We ran r2SCAN meta-GGA on the ordered Hg0.2Zn0.8Te(100) surface (space group I-4m2, #119) (4.4 Å thick layer) and found that its theoretical smallest direct gap is 2.047 eV. When P_Se in CdZn2SSe2 (space group I-4m2, #119) (1/10 substitution) is calculated with DD-r²SCANH, the theoretical widest gap near the Fermi level is 1.246 eV, the theoretical gap between filled and empty levels is 1.100 eV, the net spin moment of the cell is 1 μB and the largest spin moment on one atom is 0.360 μB. We ran N12 on the (001) surface of pyrite-type GeN2 (space group Pa-3) (9.4 Å film) and found that its surface energy is 1.65 J/m². We ran MS-B86bl on the RuPt4Pd(110) surface (space group P4/mmm, #123) (3.9 Å thick layer) (remark: doubtful: it includes the strain energy of another functional's geometry) and found that its surface energy is 2.24 J/m². When a sheet of niobium disulfide is calculated with r2SCAN meta-GGA, the density of states within about 0.4 eV of the Fermi level is 0.479 states/eV per atom. We ran r²SCAN+SOC on the Ti2CAs(11-20) surface (space group R-3m, #166) (6.3 Å thick layer) and found that its work function is 4.20 eV. We ran DFT-LDA on the (10-10) surface of BaNi2Si (space group R-3m) (11.6 Å film) and found that its density of states within about 0.2 eV of the Fermi level is 0.732 states/eV per atom. When Zr4TiAl3 (space group Fmmm, #69) is calculated with r2SCAN meta-GGA (remark: doubtful: the cell and its end members may not have kept one structure), the energy of mixing from Ti5Al3 and Zr5Al3 in the Fmmm structure is -36.73 meV/atom. We ran revTPSS on AlBN2 (space group Imm2) and found that its theoretical widest gap near the Fermi level is 2.503 eV and its theoretical gap between filled and empty levels is 2.503 eV. When the PtFeO2(11-20) surface (space group R-3m, #166) (8.3 Å thick layer) is calculated with DFT (PBEsol) (remark: doubtful), the surface energy is 1.49 J/m². When Na3TeF (space group Pm-3m, #221) is calculated with DFT (PBEsol), the bulk modulus is 32 GPa. We ran DFT (PBEsol) on Cd substituting for Ag in Ca3Ag2Zn (space group C2/m) (1 in 8) and found that its lattice constant a is 5.141 Å, its lattice constant b is 15.45 Å, its lattice constant c is 3.647 Å, its mean distance from the doped site to its 8 nearest neighbours is 3.198 Å and its change in volume per atom is 0.969 %. We ran HSE06 hybrid DFT on neutral Cl_i in Na2H4AlO4Cl (space group P4/nmm, #129) (48-atom host supercell) and found that its theoretical widest gap near the Fermi level is 3.098 eV, its theoretical gap between filled and empty levels is 2.295 eV, its net spin moment of the cell is 1 μB and its largest spin moment on one atom is 0.372 μB. We ran DFT-LDA on the (100) surface of In3GaAlSb5 (space group Imm2) (9.0 Å film) and found that its theoretical smallest direct gap is 0.588 eV. We ran rVV10 on PdTaF6 (space group C2/m, #12) and found that its volume is 15.2 Å³ per atom. We ran DFT-LDA on Pd_Pt (10-fold site) in Fe2P-type Pt2Ge (doped with 16.7% palladium) (remark: doubtful) and found that its density of states within about 0.4 eV of the Fermi level is 0.261 states/eV per atom. When Sr6SiGeO2 (space group Pmn21) is calculated with LAK (remark: doubtful: it includes the strain energy of another functional's geometry), the energy of mixing from Sr3SiO and Sr3GeO in the Pnma structure is 0.140 meV/atom. When the CoCu3Al4(110) surface (space group P4/mmm, #123) (4.1 Å thick layer) is calculated with HSE06 hybrid DFT (remark: doubtful), the spin polarisation near the Fermi level is -14.27 %. We ran HSE06 hybrid DFT on the Cd3SnSe4(100) surface (space group I-42m, #121) (9.4 Å thick layer) and found that its electron affinity is 5.05 eV. We ran MS-B86bl on La2AgGa2 (space group P4/mbm, #127) (remark: doubtful: it includes the strain energy of another functional's geometry) and found that its energy of formation is -0.52 eV per atom. When MoSSe (space group R3m, #160) is calculated with r²SCAN+D3(BJ)+SOC, the mean electron mass is 0.64 electron masses. We ran r2SCAN meta-GGA on Si_Ga in Y5Cu4Ga (space group P4/mmm, #123) (1/4 substitution) and found that its density of states within about 0.4 eV of the Fermi level is 0.638 states/eV per atom. We ran SevenNet-0 (machine-learned potential) on Cu2GeS3 (space group Cmc21) and found that its volume is 18.8 Å³ per atom. We ran DFT (PBEsol) on Se_As (next to 3 Al and 1 Ga) in GaAl5As3Sb3 (space group P3m1, #156) (1/12 substitution) (remark: doubtful) and found that its substitution energy is 0.04 eV. When Li_Ni in NiCu2Al2 (space group R-3m, #166) (1/7 substitution) is calculated with DFT (PBEsol), the substitution energy is -0.27 eV. We ran HSE06 hybrid DFT on As_O (5-fold site) in Sr2ZrO4 (space group Pbam, #55) (1/16 substitution) and found that its lattice constant a is 6.043 Å, its lattice constant b is 11.12 Å, its lattice constant c is 3.374 Å, its mean distance from the doped site to its nearest neighbour is 2.662 Å and its change in volume per atom is 8.568 %. We ran MACE-MPA-0 (machine-learned potential) on ScMo2In4 (space group I4/mmm, #139) and found that its bulk modulus is 113 GPa. We ran vdW-DF3-opt1 on 4Hb-tantalum diselenide (space group P63/mmc, #194) and found that its density of states within about 0.4 eV of the Fermi level is 0.549 states/eV per atom. We ran r²SCAN+D3(BJ) on As_Se (next to 3 Pt) in HfPtS2Se2 (space group P3m1, #156) (1/8 substitution) and found that its lattice constant a is 3.671 Å, its lattice constant c is 11.17 Å, its mean distance from the doped site to its 3 nearest neighbours is 2.445 Å and its change in volume per atom is -1.036 %. When B_C (site 2 of 6) in Al4Hf2ZrC6 (space group R3m, #160) (1/24 substitution) is calculated with HSE06 hybrid DFT, the density of states within about 0.4 eV of the Fermi level is 0.105 states/eV per atom. When neutral Ca_Pt (site 1 of 2) in CaPt2 (space group P63/mmc, #194) (36-atom simulation cell, Pt-rich chemical potentials) is calculated with PET-OMat-S (machine-learned potential), the defect formation energy is 3.10 eV. We ran optB88-vdW on a neutral H interstitial in ZrNbTe4 (space group P-3m1) (24-atom cell) and found that its density of states within about 0.4 eV of the Fermi level is 0.463 states/eV per atom.